crystal	space group	case	theory	remark	result	observed
Sr2ZnTeO6	C2/m	-	DFT-r2SCAN	-	mean distance from Sr to its 5 nearest neighbours 2.617 Å	-
Au2HgSiS4	I-42m	-	DFT-PBEsol	without LO-TO splitting	top optical phonon 466 cm-1	-
Sr₂AuO₂Br	R3̄m	-	DFT-r2SCAN	-	density 5.777 g/cm³; mean distance to the nearest neighbour 2.355 Å; lattice constant a 4.072 Å; lattice constant c 29.07 Å; mean distance from the Sr site to its 3 nearest neighbours 2.416 Å	-
SrNi₂In₂	I4/mmm	-	DFT-PBEsol	-	phonon-limited resistivity at 300 K 12.2 μΩ cm	-
Sr4MgCdP2As2	Pm	-	DFT-HSE06	-	lowest optical phonon at the zone centre (negative if imaginary) 51.38 cm⁻¹	-
HfV2TaC4	Pmm2	-	SOGGA	-	volume 10.2 Å³/atom	-
GaB₄N₄P	R3m	-	PET-MAD-S 1.6 (machine-learned potential)	-	lowest optical phonon at the zone centre (negative if imaginary) 135.0 cm⁻¹	-
InSn₂Sb	R3m	-	DFT-HSE06	-	computed band gap 0.00 eV	-
CdZn₂Se₃	P3m1	P = 1.5 GPa	DFT-r2SCAN	without LO-TO splitting	top optical phonon 236 cm-1	-
GeBiF₅	C2/c	-	DFT-r2SCAN	without LO-TO splitting	top optical phonon 509 cm-1	-
Au₄In₂Sn₃BiSb₂	I4̄2m	-	r2SCAN+SOC	-	volume 25.7 Å³/atom	-
PdPtNi₂GeSi	P4mm	ε_[110] = -1.6%, uniaxial	DFT-PBEsol	-	lowest optical phonon at the zone centre (negative if imaginary) 91.76 cm⁻¹	-
1T-PtS₂	-	-	HSE06+D3	-	lattice constant a 3.534 Å; lattice constant c 5.120 Å; density 7.770 g/cm³; mean distance to the nearest neighbour 2.371 Å; shortest distance from S to its first shell of neighbours 2.371 Å; longest distance from S to its first shell of neighbours 2.371 Å	a = 3.544, c = 5.029 Å (CdI2 type), density = 7.66 g/cm³ (hexagonal, powder)
AsPO₂F₆	P1̄	-	HSE06+D3(BJ)	-	volume 13.4 Å³/atom	-
Ca₃PbS₄	P4/mmm	P = 6 GPa	mBJ	-	computed smallest direct gap 1.560 eV	-
ordered Al₁.₅Ga₀.₅PBi	C2	-	mBEEF	doubtful: it includes the strain energy of another functional's geometry	energy of mixing from Al2PBi and Ga2PBi in the I-42d structure 3.013 meV/atom	-